Calculated properties

Compound  Symmetry  Case  Theory  Remark  Result
α-cristobalite SiO2(101) surface with 4.9 single silanols/nm²  -  etch step (*CH2)2(*O)SiF + H2O(g) → (*CH2)2SiF(OH) + *OH (H2O breaking the Si-O back bond; CH2 in place of two of the site's O neighbours), simulation cell of 1.63 nm²  r²SCAN+rVV10  -  change Δp in the outward component of the cell's electric dipole moment from the starting surface to the final state with products adsorbed -0.03 e Å
amorphous InGaZnO4 of low density (5.53 g/cm³)  -  In atom (neighbours O at 2.12, 2.14, 2.16, 2.17 and 2.32 Å; nearest metal Zn at 3.07 Å; 5.14 Å from the defect) at an O vacancy with one H 2.6 Å away (charge 0; as H on metal; the missing O was bonded to 4 In; the metals nearest to the vacant site are In at 2.1 Å, In at 2.2 Å, In at 2.6 Å, In at 2.7 Å and Ga at 3.6 Å)  r²SCAN  not checked against measurements; a learned potential made the glass; this method's Ga and In couplings were 30 to 70% too small in two measured radicals; the isotropic part lacks core polarization; this form is never the stable one in HSE06  isotropic hyperfine constant A_iso of ¹¹⁵In 15.7 MHz; principal ¹¹⁵In hyperfine coupling constant of least magnitude 15.0 MHz; second-strongest principal hyperfine coupling to the indium-115 nucleus 15.5 MHz; principal value of A(¹¹⁵In) with the largest magnitude 16.7 MHz
titanium monocarbide  Fm-3m, #225  sodium substitutional on titanium  r²SCAN  not checked against measurements  solution energy of Na relative to bulk Na and bulk Ti 7.85 eV
a-InGaZnO (In:Ga:Zn = 3:2:1)  -  Zn atom (bonded to 4 O; 3.62 Å from the defect) at an O vacancy (charge +2; the missing O was bonded to 1 In, 1 Ga and 1 Zn; nearest metals Ga at 2.2 Å, In at 2.5 Å, Zn at 2.6 Å, In at 3.1 Å and Ga at 3.5 Å)  LAK on r²SCAN geometries  such values missed their lab check; a learned potential made the glass  ⁶⁷Zn quadrupolar coupling constant C_Q 25.5 MHz
palladium monosilicide  Pnma, #62  unsupported nanowire of diameter 0.86 nm with its axis along [001], made, 24-atom Pd12Si12 repeat unit, axial transport at 300 K  RPBE on rescaled r²SCAN geometries  not checked against measurements; partly reconstructed from the ideal cut  G_ball 2.22 G₀; Sharvin conductance per unit cross section G_Sh/A 0.291 ×10¹⁵ S/m²; ratio of ballistic conductance per cross-sectional area to that of the bulk 0.658; conductivity relative to bulk at the same constant relaxation time 0.317
clean (11-20)-oriented InN surface  -  reaction Mg(C5H5)2(g) → MgC5H5* + C5H5* (dissociative adsorption; MgC5H5 goes to the N atom and C5H5 to the In atom) at two top atoms that face each other across a trough (bare In and bare N), A = 1.40 nm² per surface cell  transition-state theory on HSE06-D3(BJ)//r²SCAN+rVV10  r2SCAN+rVV10 missed its lab check on barriers; a higher saddle may lie on the way; a lower path may exist; the saddle may be that of another motion  log10 k (s⁻¹) for barrier crossing from the adsorbed state, 400 °C 2.3; log10 k (s⁻¹) for barrier crossing from the adsorbed state, 550 °C 4.2; log10 k (s⁻¹) for barrier crossing from the adsorbed state, 700 °C 5.6
amorphous In-Zn oxide (In:Zn = 1:2)  -  O atom (of those within 4 Å) whose 1s level changes most at an O vacancy holding two H (charge 0)  r²SCAN ΔSCF  not checked against measurements; a learned potential made the glass; some sites include a lasting rearrangement of the glass  average O 1s chemical shift from the mean oxygen binding energy in the defect-free film (8 sites) -0.14 eV; O 1s core-level shift (CLS) from the mean O 1s BE of the defect-free film, minimum across 8 sites -0.66 eV; O 1s core-level shift (CLS) from the mean O 1s BE of the defect-free film, maximum across 8 sites 0.61 eV; 1σ spread of the O 1s core-level binding-energy shift over 8 sites 0.44 eV; average O 1s binding energy of the 3 sites bonded to 2 In and 1 Zn minus the average for O in the defect-free film -0.16 eV; average O 1s binding energy of the 3 sites bonded to 2 In and 2 Zn minus the average for O in the defect-free film -0.05 eV
Si(100)-2×1 with the dangling bond of every dimer atom saturated by one H  -  etch step (*Si)2(*SiH)SiH + H(g) → (*Si)2SiH2 + *SiH• (H• breaking the Si-Si dimer bond; biaxially strained by +2%), simulation cell of 1.23 nm²  r²SCAN+rVV10  -  newly formed Si–H bond distance in the product state 1.50 Å
the reaction AlH(CH3)2Cl* → AlH(CH3)Cl* + CH3* on Al-terminated Ni2Al3(10-11)  -  -  RPBE//rev-vdW-DF2  this method puts whole depositions too far uphill  surface reaction energy ΔE, each adsorbate in its own cell -0.55 eV
amorphous indium gallium oxide with an atomic In:Ga ratio of 1:5  -  O atom (bonded to 1 In and 2 Ga; 2.60 Å from the defect) at an O vacancy holding one H (charge -1; as H on metal; the missing O was bonded to 1 In and 2 Ga; nearest metals Ga at 1.7 Å, In at 1.8 Å, Ga at 2.2 Å, Ga at 3.2 Å and Ga at 3.3 Å)  LAK on r²SCAN geometries  such values missed their lab check; a learned potential made the glass; metals trap two of the electrons, and in HSE06 such forms are almost never as stable as charge +1  ¹⁷O QCC (C_Q) 5.77 MHz
vitreous Nb2O5  -  reaction Nb-O + H2 → Nb-H + H-O of one molecule with one Nb-O bond, product structure from scission of a representative 1.89 Å bond in a 139° Nb–O–Nb bridge, target Nb originally bound to 7 O, departing O to 2 Nb  r²SCAN+rVV10  a learned potential made the glass; other bonds change too; reducing the cations instead may be far more favourable; the attacked bond doesn't fully break  Bader effective charge of the Nb being attacked 2.64 e; Bader charge q(O) of the leaving atom -1.26 e; partial charge (Bader) on the attacking H of the molecule -0.22 e; AIM charge on the hydrogen atom being transferred 0.65 e
amorphous In-Ga-Zn oxide (In:Ga:Zn = 2:3:1)  -  O atom (neighbours Ga at 1.76 Å (which has 3 O), In at 2.06 Å (6 O), Zn at 2.17 Å (5 O); 3.11 Å from the defect) at an O vacancy (charge +2; the missing O was bonded to 2 In and 2 Ga; nearest metals Ga at 2.4 Å, In at 2.5 Å, Ga at 2.6 Å, In at 2.9 Å and In at 3.6 Å), 1 eV broadening, energy scale calibrated to ZnO's measured peak  LAK with a full core hole on r²SCAN geometries  not checked against measurements; a learned potential made the glass  X-ray absorption cross-section σ at O K-edge peak 1 of 5 0.40 Mb; maximum cross-section σ_max of O K-edge absorption peak 2 of 5 0.76 Mb; O K-edge absorption cross section at the 3rd of 5 peaks 0.76 Mb; peak absorption cross section σ_peak at the oxygen K edge (4th peak out of 5) 0.79 Mb; peak absorption cross section σ_peak at the oxygen K edge (5th peak out of 5) 0.44 Mb
hydroxyl-terminated α-Al2O3(0001) at a bridging OH coverage of 15.3 nm⁻²  -  Al atom (in AlBr; bonded to Br, and to 3 O of the surface) of the adsorbed product of the step O-H* + O-AlBr2* → (O)2AlBr* + HBr (earlier: AlBr3 monomer binds at O-H and loses Br as HBr), adsorbate coverage of 0.73 per nm²  PBEsol ΔSCF on r²SCAN+rVV10 geometries  its lab check passed, but had no case like this; its calibration, in a metal, may not carry over; the product may have lower forms  Al 2p3/2 core ionization energy (relative to the vacuum level of the surface with no adsorbate, calibrated using one experimental peak) 77.71 eV
gas-phase protonolysis TS for SiCl3OH + H2O → SiCl2(OH)2 + HCl  -  along the singlet reaction coordinate  ωB97X-D3(BJ)  -  imaginary frequency magnitude 234 cm-1; q_Hirshfeld (first reactant fragment) -0.26 e
a-InGaZnO (In:Ga:Zn = 2:1:3)  -  O atom (bonded to 4 Zn; 2.51 Å from the defect) at interstitial H (charge +1; as a hydroxyl; nearest metals In at 2.5 Å, Zn at 2.6 Å, In at 2.6 Å, Zn at 2.7 Å and Zn at 2.8 Å)  r²SCAN  such values missed their lab check; a learned potential made the glass  ¹⁷O QCC (C_Q) -2.26 MHz; quadrupolar asymmetry parameter η_Q 0.75
monoclinic HfO2  P21/c  C on O's site next to a vacancy of O, on the O site with 4 Hf neighbours at a mean 2.20 Å and the O site with 3 Hf neighbours at a mean 2.08 Å, net spin 1 μB at charge -1 and 0 μB at charge -2, in a metastable form at charge -2  HSE06  -  configuration-coordinate difference ΔQ between the q = -1 and q = -2 equilibrium geometries 3.32 amu^½ Å; maximum ionic displacement between the -1 and -2 charge states 0.15 Å
CH3OH adsorbed on Mo(110) precovered with 5.3 Cl per nm²  -  1.12 nm² cell  RPBE//rev-vdW-DF2  the same calculation in rev-vdW-DF2 missed its lab check on clean surfaces  chemisorption or physisorption energy (negative if bound) 0.04 eV; adsorption energy difference from the bare surface (positive if weaker) 0.32 eV
P segregated at the Σ9 (114)[1-10] symmetric tilt grain boundary in fcc Cu  -  solute coverage of one atom per 1.08 nm²  r²SCAN  only its sign was checked against measurements; the fracture surfaces are metastable  Rice-Wang change in work of separation per solute atom, solute at its most stable site on either fracture surface (negative if embrittling) -0.88 eV; change in work of separation per unit area (solute at its most stable site on either fracture surface) -0.13 J m⁻²
gaseous Ru(acac)2(CO)2  -  name: bis(acetylacetonato)dicarbonylruthenium  G0W0@ωB97X-D3(BJ)//ωB97X-D3(BJ)  not checked against measurements  ionization energy of occupied level 13, counted from the highest, degenerate levels grouped 13.6 eV; ionization energy of occupied level 14, counted from the highest, degenerate levels grouped 13.7 eV; ionization energy of occupied level 15, counted from the highest, degenerate levels grouped 13.9 eV; ionization energy of occupied level 16, counted from the highest, degenerate levels grouped 14.2 eV; ionization energy of occupied level 17, counted from the highest, degenerate levels grouped 14.4 eV; ionization energy of occupied level 18, counted from the highest, degenerate levels grouped 14.8 eV
a-Al2O3 between two W(110) contacts (6.2 extra O/nm²)  -  O atom (bonded to 1 Si at 1.66 Å and 3 Al at 1.96 to 2.05 Å; bonded to the added Si; 3.2 Å into the amorphous Al2O3 from the electrode's outer plane) at Si on Al's site (3.1 Å into the amorphous Al2O3 from the electrode's outer plane) in a stack  PBEsol ΔSCF on r²SCAN geometries  atoms' shifts narrowly missed their lab check; one small model of the interface; the stack has a lower, rebuilt form; includes a wider rearrangement of the stack; the oxide's binding energies are probably too high  O 1s XPS peak position in binding energy (E_F = 0, calibrated to one measured peak) 533.17 eV
single Co adatom on 1 ML pseudomorphic Cu/Pt(111)  -  -  transition-state theory on r²SCAN+rVV10  not checked against measurements; it's partly embedded in the top layer; the added element's arrangement is assumed  hop frequency per pathway in the easiest direction at 25 °C 2.1e+11 s⁻¹
OH⁻-mediated Ge–O bond scission in the GeO2 model cluster Ge(OGeH3)(OH)2-OGeH3 in water  -  3 additional explicit water molecules, 1 M etchant, associative mechanism  ωB97M-V/C-PCM//B3LYP-D4  this method missed its lab check  Δ‡G at 25 °C (greatest increase from the reactants or any preceding local minimum) 37.7 kJ mol⁻¹; log₁₀(k_TST/s⁻¹) per bond (25 °C, [etchant] = 1 M) 6.2
O vacancy with 2 N in place of 2 O beside it near the interface of amorphous HfO2 on monolayer MoS2  -  depth in a-HfO2 = 1.1 Å, relative to interface 1  r²SCAN+rVV10  one site in one model; the defect moves or rebonds away from this site; a lower structure may be missing; involves a charge at which two N have bonded as N2 or its anion; includes a wider rearrangement of the stack; not checked against measurements  passivation reaction energy (negative if exothermic) exchanging atoms with N2 molecules and O2 molecules (Fermi level at mid-gap of monolayer MoS2) 6.78 eV
Ga3AlP4  P-43m, #215  fluorine interstitial defect, atomically ordered alloy  r²SCAN with HSE06 band edges  a lower state may be missing  trap level E_t − E_v (+1/-1) 0.43 eV; trap depth E_c − E_t (+1/-1) 1.85 eV
third transition state in the aqueous cleavage of the Si-N bond of Si(NHSiH3)(NH2)2-NHSiH3 (a cluster model of silicon nitride) by two HF  -  3 further explicit waters, etchant at 1 mol/L, its parts already together, associative path; at this point: Si-F forms  ωB97M-V/SMD//B3LYP-D4  -  Si-N Wiberg bond order (bond to the leaving group) 0.74; IAO atomic charge at the Si centre 1.79 e; leaving N atom charge (IAO) -1.20 e; Wiberg bond order (WBO) of the forming silicon–fluorine bond 0.09
hydrogen loss from adsorbed CHC (CHC* → C2* + H*) on the Mo/Si-terminated (110) slab of tetragonal MoSi2  -  -  r²SCAN+rVV10//rev-vdW-DF2  the same calculation in rev-vdW-DF2 missed its lab check  activation energy from the adsorbed reactant 1.09 eV
bare Ru(0001)  -  band of the in-plane vibration of H bonded to three Ru (2 modes per cell) at the reacting site after the step Me* → CH2* + H* (earlier: Me is adsorbed alone), 1.0 nm² cell  PBEsol  not checked against measurements; the product may have lower forms  out-of-plane IR intensity per cell 0.1 km/mol
HfZrO4  Pc  Rh on Hf's site, polar orthorhombic phase, Hf and Zr in alternate (001) planes, charge -2, spin 1/2, about C1 symmetry, nucleus: Zr with 7 O at 1.96 to 2.29 Å, 3.49 Å from the atom with the most spin  DD-PBE0 on HSE06 geometries  -  Voronoi spin population of the atom 0.004 electrons
a bilayer of GaSe-type GaInTe2 (Te-In-Ga-Te from the bottom) on GaSe-type GaInTe2 (Te-Ga-In-Te from the bottom) sliding from AbbA BaaB to AbbA CbbC stacking  -  sites lettered from the bottom, anions in capitals  LDA  not checked against measurements  unit-cell parameter frozen at the single-layer value 4.118 Å; sliding barrier height leaving AbbA BaaB stacking 23.85 meV per unit cell; sliding barrier per area (out of AbbA BaaB stacking) 1.624 meV/Å²; energy barrier for layer sliding from AbbA CbbC stacking 22.87 meV per unit cell; peak interlayer shear stress (out of AbbA BaaB stacking) 323 MPa
cleavage of iodine from surface-bound AlI2, with AlI and I both staying adsorbed, on NiAl(100) terminated by aluminum  -  -  rev-vdW-DF2  this method missed its lab check; an adsorbate has partly split  activation energy from the adsorbed reactant 0.14 eV
amorphous indium gallium oxide with an atomic In:Ga ratio of 1:2  -  O atom (bonded to 3 Ga; 3.32 Å from the defect) at an O vacancy (charge 0; the missing O was bonded to 1 In and 3 Ga; nearest metals Ga at 1.6 Å, Ga at 1.7 Å, Ga at 2.3 Å, In at 2.7 Å and Ga at 3.2 Å)  r²SCAN  such values missed their lab check; a learned potential made the glass  ¹⁷O QCC (C_Q) 6.33 MHz; quadrupolar asymmetry parameter η_Q 0.30
polar orthorhombic (Pca21) Hf0.5Zr0.5O2 with Y on 3.12% of the cation sites and H on 1.56% of the anion sites  -  unstressed, disorder represented by a single Zr16Hf15YO63H quasirandom cell  r²SCAN+rVV10  -  average bond length of Zr 2.145 Å